crystal  space group  system  theory  result
Co2NiAl  Fm-3m  -0.8% uniaxial strain along [111]  MEAM (force field)  strain energy 0.862 meV atom⁻¹; uniaxial stress (tension positive) -3.128 GPa
monoclinic C6FI2N3O6  C2  +1% uniaxial strain along [001]  r2SCAN+D3(BJ)  strain energy 0.047 meV atom⁻¹; uniaxial stress (tension positive) 0.085 GPa
rhombohedral CuInSn2O6 (copper indium tin oxide)  R3  -3% uniaxial strain along [0001]  PET-OMat-S (machine-learned potential)  strain energy 3.823 meV atom⁻¹; uniaxial stress (tension positive) -3.153 GPa
Mo2SSe3  P3m1  -1.5% biaxial strain in the (0001) plane  PET-OMat-S+D3(BJ) (machine-learned potential)  strain energy 6.146 meV atom⁻¹; mean in-plane stress σ∥ (positive = tensile) -3.502 GPa
rhombohedral hexalithium uranate  R-3m  +3% biaxial strain in the (0001) plane  r2SCAN+D4  strain energy 11.67 meV atom⁻¹; mean in-plane stress σ∥ (positive = tensile) 5.301 GPa
monoclinic Li4SiGeS6  Cm  +1.5% biaxial strain in the (001) plane  SOGGA  strain energy 1.674 meV atom⁻¹; mean in-plane stress σ∥ (positive = tensile) 1.013 GPa
In2AsP  P4/mmm  +1.5% shear strain between [001] and [110]  GFN1-xTB (tight binding)  strain energy 0.114 meV atom⁻¹; τ 0.145 GPa
C12H10CuN12  P-1  +0.75% biaxial strain in the (001) plane  PET-OMat-S+D3(BJ) (machine-learned potential)  strain energy 0.080 meV atom⁻¹; mean in-plane stress σ∥ (positive = tensile) 0.144 GPa
Cu3CS4  I-42m  +1% uniaxial strain along [001]  PET-MAD-S 1.6 (machine-learned potential)  strain energy 0.381 meV atom⁻¹; uniaxial stress (tension positive) 0.800 GPa
MgHfNi4  F-43m  -1.2% biaxial strain in the (001) plane  PET-MAD-S 1.6 (machine-learned potential)  strain energy 3.031 meV atom⁻¹; mean in-plane stress σ∥ (positive = tensile) -3.217 GPa
rhombohedral sodium bismuth titanate  R3  -1.2% biaxial strain in the (0001) plane  PET-OMAD-S (machine-learned potential)  strain energy 3.310 meV atom⁻¹; mean in-plane stress σ∥ (positive = tensile) -3.908 GPa
LaF2I  R-3m  +3% biaxial strain in the (0001) plane  r2SCAN+D3(BJ)  strain energy 17.91 meV atom⁻¹; mean in-plane stress σ∥ (positive = tensile) 4.286 GPa